Calculated properties

monoclinic HfO2, Sn_Hf center, charge +1, spin 1/2, about C1 symmetry, nucleus: Hf with 7 O at 2.03 to 2.21 Å, 2.17 Å from the atom with the most spin
functional: r2SCAN on HSE06 geometries
remark: the isotropic part lacks core polarization
isotropic ¹⁷⁷Hf hyperfine coupling a: -14.5 MHz
axial ¹⁷⁷Hf hyperfine coupling b (A∥ = a + 2b): -0.52 MHz